amorphous InGaZnO4 with a low mass density of 4.75 g cm⁻³, O atom (bonded to 1 In, 1 Ga and 1 Zn; 3.60 Å from the defect) at an O vacancy holding two H (charge 0; as two H on metals; the missing O was bonded to 2 In and 1 Ga; nearest metals Ga at 1.7 Å, In at 2.0 Å, In at 2.4 Å, Ga at 3.3 Å and Zn at 3.8 Å); r2SCAN (remark: such values missed their lab check; a learned potential made the glass); NQCC C_Q for ¹⁷O 3.83 MHz; η (EFG) 0.17